Calculated properties

When an In atom (bonded to 6 O; 3.36 Å from the defect) at interstitial H (charge -1; as a hydroxyl; nearest metals Zn at 2.3 Å, Ga at 2.5 Å, In at 2.5 Å, Zn at 2.7 Å and Ga at 2.8 Å) in amorphous multicomponent oxide with In, Ga and Zn cations in a mole ratio of 4:1:1 is calculated with LAK on r2SCAN geometries (remark: such values missed their lab check, which had only other elements; a learned potential made the glass; it may ionize in a larger cell; metals trap two of the electrons, and in HSE06 such forms are almost never as stable as charge +1), the ¹¹⁵In NMR quadrupolar coupling parameter C_Q is -171 MHz. When an In atom (bonded to 5 O at 2.05 to 2.39 Å) in amorphous InGaZnO4 (cooled at 270 K/ps) (defect-free, quenched sample 2) is calculated with DFT (r2SCAN) (remark: such values missed their lab check, which had only other elements; a learned potential made the glass), the ¹¹⁵In NMR quadrupolar coupling parameter C_Q is -252 MHz and the ηQ is 0.36. When an In atom (bonded to 6 O at 2.10 to 2.40 Å) in amorphous multicomponent oxide with In, Ga and Zn cations in a mole ratio of 2:1:1 (quenched structure 4, no defects) is calculated with LAK on r2SCAN geometries (remark: such values missed their lab check, which had only other elements; a learned potential made the glass), the ¹¹⁵In NMR quadrupolar coupling parameter C_Q is -83 MHz. We ran DFT (r2SCAN) on an In atom (bonded to 4 O; 2.86 Å from the defect) at interstitial H (charge -1; as H on metal; nearest metals Zn at 1.6 Å, In at 1.9 Å, In at 2.9 Å, Zn at 3.1 Å and In at 3.5 Å) in amorphous In-Zn oxide (In:Zn = 5:1) (remark: such values missed their lab check, which had only other elements; a learned potential made the glass; usually not the lowest form at this charge; the sign means little, as η is near 1) and found that its ¹¹⁵In NMR quadrupolar coupling parameter C_Q is -167 MHz and its ηQ is 0.92. When an In atom (bonded to 5 O at 2.07 to 2.27 Å) in amorphous In-Ga-Zn oxide (In:Ga:Zn = 1:1:2) (defect-free, quenched sample 5) is calculated with DFT (r2SCAN) (remark: such values missed their lab check, which had only other elements; a learned potential made the glass), the ¹¹⁵In NMR quadrupolar coupling parameter C_Q is -181 MHz and the ηQ is 0.56. We ran HSE06 on r2SCAN geometries on an In atom (bonded to 5 O; to 4 O without the defect; 3.06 Å from the defect) at interstitial H (charge +1; as a hydroxyl; nearest metals In at 2.6 Å, Ga at 2.6 Å, In at 2.8 Å, In at 3.1 Å and In at 3.1 Å) in amorphous multicomponent oxide with In, Ga and Zn cations in a mole ratio of 3:2:1 (remark: such values missed their lab check, which had only other elements; a learned potential made the glass; includes a lasting rearrangement of the glass) and found that its ¹¹⁵In NMR quadrupolar coupling parameter C_Q is -256 MHz. When an In atom (bonded to 6 O at 2.14 to 2.27 Å) in amorphous In-Ga-Zn oxide (In:Ga:Zn = 5:1:3) (defect-free, quenched sample 4) is calculated with DFT (r2SCAN) (remark: such values missed their lab check, which had only other elements; a learned potential made the glass), the ¹¹⁵In NMR quadrupolar coupling parameter C_Q is 65 MHz and the ηQ is 0.51. When an In atom (bonded to 6 O; 3.58 Å from the defect) at an O vacancy holding one H (charge +1; as H on metal; the missing O was bonded to 3 In and 1 Zn; nearest metals Zn at 2.0 Å, In at 2.2 Å, In at 2.5 Å, In at 2.5 Å and In at 3.6 Å) in amorphous multicomponent oxide with In, Ga and Zn cations in a mole ratio of 3:1:2 is calculated with DFT (r2SCAN) (remark: such values missed their lab check, which had only other elements; a learned potential made the glass), the ¹¹⁵In NMR quadrupolar coupling parameter C_Q is 184 MHz and the ηQ is 0.44. We ran HSE06 on r2SCAN geometries on an In atom (bonded to 6 O; 3.08 Å from the defect) at interstitial H (charge +1; as a hydroxyl; nearest metals Zn at 2.4 Å, In at 2.5 Å, Zn at 2.6 Å, In at 2.7 Å and Ga at 3.0 Å) in amorphous In-Ga-Zn oxide (In:Ga:Zn = 4:2:3) (remark: such values missed their lab check, which had only other elements; a learned potential made the glass) and found that its ¹¹⁵In NMR quadrupolar coupling parameter C_Q is -233 MHz. We ran HSE06 on r2SCAN geometries on an In atom (bonded to 5 O at 2.05 to 2.25 Å) in amorphous multicomponent oxide with In, Ga and Zn cations in a mole ratio of 1:3:2 (quenched structure 5, no defects) (remark: such values missed their lab check, which had only other elements; a learned potential made the glass; the sign means little, as η is near 1) and found that its ¹¹⁵In NMR quadrupolar coupling parameter C_Q is -265 MHz. When an In atom (bonded to 7 O at 2.17 to 2.44 Å) in amorphous multicomponent oxide with In, Ga and Zn cations in a mole ratio of 10:1:1 (quenched structure 3, no defects) is calculated with DFT (r2SCAN) (remark: such values missed their lab check, which had only other elements; a learned potential made the glass), the ¹¹⁵In NMR quadrupolar coupling parameter C_Q is -119 MHz and the ηQ is 0.17. When an In atom (bonded to 5 O at 2.02 to 2.31 Å) in amorphous In-Ga-O with In:Ga = 3:1 (quenched structure 1, no defects) is calculated with LAK on r2SCAN geometries (remark: such values missed their lab check, which had only other elements; a learned potential made the glass), the ¹¹⁵In NMR quadrupolar coupling parameter C_Q is 178 MHz. When an In atom (bonded to 6 O at 2.08 to 2.61 Å) in amorphous multicomponent oxide with In, Ga and Zn cations in a mole ratio of 2:2:1 (quenched structure 8, no defects) is calculated with HSE06 on r2SCAN geometries (remark: such values missed their lab check, which had only other elements; a learned potential made the glass), the ¹¹⁵In NMR quadrupolar coupling parameter C_Q is -214 MHz. We ran DFT (r2SCAN) on an In atom (bonded to 5 O; 3.25 Å from the defect) at interstitial H (charge -1; as H on metal; nearest metals In at 1.8 Å, Ga at 1.9 Å, In at 2.8 Å, In at 3.0 Å and In at 3.2 Å) in amorphous multicomponent oxide with In, Ga and Zn cations in a mole ratio of 3:1:1 (remark: such values missed their lab check, which had only other elements; a learned potential made the glass; usually not the lowest form at this charge) and found that its ¹¹⁵In NMR quadrupolar coupling parameter C_Q is 133 MHz and its ηQ is 0.36. We ran HSE06 on r2SCAN geometries on an In atom (bonded to 4 O and 1 H; to 5 O without the defect; 1.84 Å from the defect) at interstitial H (charge -1; as H on metal; nearest metals Zn at 1.7 Å, In at 1.8 Å, In at 3.1 Å, Zn at 3.1 Å and In at 3.3 Å) in amorphous In-Zn-O with In:Zn = 1:1 (remark: such values missed their lab check, which had only other elements; a learned potential made the glass; usually not the lowest form at this charge; includes a lasting rearrangement of the glass) and found that its ¹¹⁵In NMR quadrupolar coupling parameter C_Q is 129 MHz. We ran HSE06 on r2SCAN geometries on an In atom (bonded to 6 O at 2.05 to 2.41 Å) in amorphous In-Ga-O with In:Ga = 1:2 (quenched structure 1, no defects) (remark: such values missed their lab check, which had only other elements; a learned potential made the glass) and found that its ¹¹⁵In NMR quadrupolar coupling parameter C_Q is -347 MHz. We ran DFT (r2SCAN) on an In atom (bonded to 5 O; 2.59 Å from the defect) at interstitial H (charge -1; as a hydroxyl; nearest metals In at 2.6 Å, Zn at 2.7 Å, In at 2.7 Å, In at 2.7 Å and In at 2.8 Å) in amorphous In-Ga-Zn oxide (In:Ga:Zn = 2:1:2) (remark: such values missed their lab check, which had only other elements; a learned potential made the glass; it may ionize in a larger cell; metals trap two of the electrons, and in HSE06 such forms are almost never as stable as charge +1; includes a lasting rearrangement of the glass) and found that its ¹¹⁵In NMR quadrupolar coupling parameter C_Q is -175 MHz and its ηQ is 0.42. When an In atom (bonded to 5 O at 2.05 to 2.37 Å) in amorphous In2O3 (defect-free, quenched sample 4) is calculated with LAK on r2SCAN geometries (remark: such values missed their lab check, which had only other elements; a learned potential made the glass), the ¹¹⁵In NMR quadrupolar coupling parameter C_Q is -323 MHz. When an In atom (bonded to 4 O and 1 H; to 5 O without the defect; 1.89 Å from the defect) at an O vacancy holding two H (charge +2; as one H on metal and a hydroxyl; the missing O was bonded to 2 In and 2 Zn; nearest metals Zn at 1.9 Å, In at 2.0 Å, In at 2.3 Å, Zn at 3.0 Å and Zn at 3.5 Å) in amorphous In-Zn-O with In:Zn = 1:2 is calculated with HSE06 on r2SCAN geometries (remark: such values missed their lab check, which had only other elements; a learned potential made the glass), the ¹¹⁵In NMR quadrupolar coupling parameter C_Q is -226 MHz. We ran HSE06 on r2SCAN geometries on an In atom (bonded to 5 O; 3.26 Å from the defect) at interstitial H (charge +1; as a hydroxyl; nearest metals Zn at 2.4 Å, Zn at 2.4 Å, Zn at 2.5 Å, Zn at 2.9 Å and Zn at 2.9 Å) in amorphous In-Zn-O with In:Zn = 1:3 (remark: such values missed their lab check, which had only other elements; a learned potential made the glass) and found that its ¹¹⁵In NMR quadrupolar coupling parameter C_Q is 254 MHz. We ran LAK on r2SCAN geometries on an In atom (with a share of the trapped electrons; neighbours O at 2.10, 2.21, 2.26 and 2.60 Å; nearest metal In at 2.86 Å; 4.55 Å from the defect) at interstitial H (charge -1; as a hydroxyl; nearest metals Zn at 2.4 Å, Zn at 2.5 Å, In at 2.6 Å, In at 2.6 Å and In at 3.1 Å) in amorphous multicomponent oxide with In, Ga and Zn cations in a mole ratio of 5:1:6 (remark: such values missed their lab check, which had only other elements; a learned potential made the glass; it may ionize in a larger cell; metals trap two of the electrons, and in HSE06 such forms are almost never as stable as charge +1; includes a lasting rearrangement of the glass) and found that its ¹¹⁵In NMR quadrupolar coupling parameter C_Q is -337 MHz and its ηQ is 0.15.